DFT results

With r²SCAN, we obtain for an added carbon atom in amorphous Ti<sub>47</sub>N<sub>33</sub>O<sub>20</sub> (average of cells, highest saddle of the minimax percolating path) (remark: a learned potential made the glass) a distance from C to the nearest host atom of 1.70 Å and a coordination number of C of 5.3.